First-principles data

We ran DFT (r2SCAN) on Ba3InSb2O9 [P-3m1] and found that its σ_abs/V for a small spherical nanoparticle in water at λ = 400–700 nm is 5.7 μm²/μm³ and its σ_abs/V for a small spherical nanoparticle in water at λ = 700–1350 nm is 24 μm²/μm³.